Q: What does MACE-MPA-0 (machine-learned potential) give for orthorhombic ordered Mg0.4Zn0.2Cd0.4O (Imm2)?
A: The formation energy is -1.9 eV per atom.

Task: estimate the hybrid DFT (HSE06) result for rhombohedral ordered In0.6Al0.4As0.4Sb0.6 (R3m).
Answer: formation energy -0.3 eV per atom

Task: estimate the vdW-DF-cx result for trigonal Mn3 Se8 V1 (P-3m1) (remark: doubtful: it includes the strain energy of another functional's geometry).
Answer: formation energy -0.5 eV per atom

Task: estimate the rev-vdW-DF2 result for ScInS2 (P63/mmc) (remark: doubtful: it includes the strain energy of another functional's geometry).
Answer: formation energy -1.6 eV per atom

Q: What does DFT (r2SCAN) give for rhombohedral Ba1 Ga1 Pd2 (R-3m)?
A: The formation energy is -0.7 eV per atom.

Q: What does hybrid DFT (HSE06) give for orthorhombic Ag1 Ba1 O2 (Cmcm) (remark: doubtful: it includes the strain energy of another functional's geometry)?
A: The formation energy is -1.2 eV per atom.

Task: estimate the optB88-vdW result for hexagonal Ag1 Sr1 Zn1 (P-6m2).
Answer: formation energy -0.3 eV per atom

Q: What does DFT (r2SCAN) give for Au2AgIn2Sn (P-4m2)?
A: The formation energy is -0.2 eV per atom.